When H interstitial near the Ge(001) interface with Al₂O₃ (0.3 Å into the Ge from interface 2, the lower (001) face of Ge against Al2O3, bonded to 1 O at charge +1, bonded to 1 O at charge -1) is calculated with HSE06 (remark: one site in one model; its rebonding leaves an atom further out short of a bond; this method missed its lab check), the isotropic Ge-73 hyperfine coupling of the atom with the most spin (charge state 0) is -112.1 MHz.

We ran HSE06 on H interstitial near the Ge(001) interface with HfO₂ (1.2 Å into the Ge from interface 2, the lower (001) face of Ge against HfO2, bonded to 1 O at charge +1, bonded to 1 O at charge -1) (remark: one site in one model; this method missed its lab check) and found that its isotropic Ge-73 hyperfine coupling of the atom with the most spin (charge state 0) is -274.3 MHz.

When a Ge dangling bond (backed by two Ge and one O) with added O near the interface of GeO2 on Ge(001) (0.8 angstroms inside the germanium from interface 1) is calculated with HSE06 (remark: one site in one model; the passivant also bonds to other atoms; this method missed its lab check), the isotropic Ge-73 hyperfine coupling of the atom with the most spin (charge state 0) is -297.7 MHz.